Task: estimate the HSE06@PBE result for a sheet of Cl6 Ge1 Zn1.
Answer: calculated E_gap 3.89 eV

Task: estimate the PBE0@PBE result for zincblende CdSe(1 1 0) surface (F-43m) (8.6 Å slab).
Answer: calculated E_gap 2.90 eV
In the lab, bulk CdSe (sphalerite, F-43m) shows a band gap of 1.7 eV (300 K, direct).